Calculated properties

ZrPdIn [P-62m] by r2SCAN+rVV10 => formation enthalpy -0.69 eV per atom
lithium calcium antimonide (LiCaSb) [Pnma] by HSE06+D3 => formation enthalpy -1.16 eV per atom
scandium titanium nitride (ScTiN₂) [R3̄m] by r²SCAN => formation enthalpy -2.06 eV per atom
BaCuIn₆ intermetallic [P4/mmm] by r²SCAN => formation enthalpy -0.32 eV per atom
Rb2Ba4O [C222] by r2SCAN+rVV10 => formation enthalpy -0.77 eV per atom
ordered Sc₀.₅Al₀.₅N [P3m1] by r2SCAN+rVV10 => formation enthalpy -1.70 eV per atom
Th₃Be₂Ge₃H [P6̄2m] by r²SCAN => formation enthalpy -0.71 eV per atom
NaBe2As2 [P-3m1] by r2SCAN+rVV10 => formation enthalpy -0.36 eV per atom
Ca3PdS4 [C2/m] by r2SCAN+rVV10 => formation enthalpy -1.86 eV per atom
Li₂Al₂SiS₆ [C2] by r2SCANh => formation enthalpy -1.28 eV per atom
Pt4ZnGaSi [P4/mmm] by PBEsol => formation enthalpy -0.62 eV per atom
calcium magnesium germanide (CaMg₂Ge₂) [I4/mmm] by r²SCAN => formation enthalpy -0.47 eV per atom